DFT results

InGaZnO₄ with an amorphous structure, Zn atom (bonded to 5 O; 2.40 Å from the defect) at interstitial H (charge -1; as a hydroxyl; nearest metals Zn at 2.4 Å, Zn at 2.5 Å, Ga at 2.5 Å, Ga at 2.5 Å and In at 2.8 Å) by r2SCAN (remark: not checked against measurements; a learned potential made the glass; metals trap two of the electrons, and in HSE06 such forms are almost never as stable as charge +1; without the cell's charged background, about 0.2 eV higher per unit of positive charge; with the core hole its sign may differ) => initial-state ΔBE(Zn 1s) vs. the Zn mean in the defect-free film -0.52 eV, Zn 1s binding energy shift in the initial-state approximation, relative to the same atom without the defect 0.02 eV